Computed values

Formula & Space group & Functional & Volume [Å³ per atom] \\
\hline
CaCoLaO$_{4}$ & No. 107 & r2SCAN+U & 12.1 \\
Mo$_{3}$Si$_{4}$Zr$_{2}$ & No. 62 & DFT (r2SCAN) & 15.6 \\
ErGeSn & No. 63 & DFT (r2SCAN) & 23.1 \\
FeMn$_{2}$O$_{24}$P$_{6}$V$_{3}$ & No. 1 & r2SCAN+U & 12.2 \\
CdRa$_{2}$Sb$_{2}$ & No. 72 & r2SCAN+rVV10 & 40.1 \\
Br$_{6}$CrRbTl$_{2}$ & No. 148 & r2SCAN+U+rVV10 & 33.5 \\
Al$_{2}$Hf$_{6}$Zn & No. 189 & DFT (r2SCAN) & 20.0 \\
Ca2PdZn2P3 & P63/mmc & DFT (r2SCAN) & 19.4 \\
CaRhBN & P4/nmm & DFT (r2SCAN) & 13.0 \\
BiLa$_{7}$ & No. 225 & DFT (r2SCAN) & 34.1 \\
MgHf4SnC2 & P-6m2 & DFT (r2SCAN) & 17.8 \\
CaIn$_{2}$SrZn$_{2}$ & No. 164 & DFT (r2SCAN) & 25.5 \\
BiK$_{4}$O$_{8}$Sc$_{3}$ & No. 166 & DFT (r2SCAN) & 14.6 \\
Ga$_{9}$Ho$_{3}$Pt$_{2}$ & No. 71 & DFT (r2SCAN) & 18.0 \\
Na$_{3}$O$_{4}$Os & No. 13 & DFT (r2SCAN) & 11.7 \\
BiCo$_{4}$O$_{8}$ & No. 12 & r2SCAN+U & 11.6 \\
Mn2Ge & I4/mmm & DFT (r2SCAN) & 14.8 \\
IrK$_{2}$O$_{4}$Rb$_{2}$ & No. 12 & DFT (r2SCAN) & 20.3 \\
La2AsN & P4/nmm & DFT (r2SCAN) & 25.0 \\
Al$_{8}$CuZr$_{2}$ & No. 123 & DFT (r2SCAN) & 16.7 \\
Ce$_{6}$PaS$_{12}$ & No. 148 & r2SCAN+rVV10 & 26.4 \\
Mg6Pd2Bi & Immm & DFT (r2SCAN) & 21.3 \\
BaCs$_{2}$O$_{12}$P$_{4}$ & No. 82 & DFT (r2SCAN) & 18.1 \\
Mg3PtIn & Pmmn & DFT (r2SCAN) & 20.4 \\
K$_{4}$NpS$_{5}$ & No. 87 & r2SCAN+rVV10 & 27.9 \\
Fe$_{3}$Mn$_{2}$Zn & No. 123 & DFT (r2SCAN) & 12.8 \\
AsAuLa$_{2}$ & No. 63 & r2SCAN+rVV10 & 28.6 \\
CaS$_{4}$Sc$_{3}$ & No. 65 & DFT (r2SCAN) & 18.7 \\
B$_{2}$CdO$_{6}$Pb & No. 148 & DFT (r2SCAN) & 11.3 \\
CdF$_{8}$H$_{2}$Pd & No. 12 & r2SCAN+rVV10 & 12.1 \\
Al$_{8}$As$_{3}$Sr$_{14}$ & No. 148 & DFT (r2SCAN) & 32.7 \\
CaLaNi$_{4}$Si$_{2}$ & No. 187 & DFT (r2SCAN) & 17.1 \\